r²SCAN+rVV10 predicts that ordered Si0.5Ge0.5O2 (F-43m, No. 216) (remark: doubtful: it includes the strain energy of another functional's geometry) has an excess enthalpy over a mechanical mixture of Fd-3m SiO2 and Fd-3m GeO2 of 6.597 meV per atom.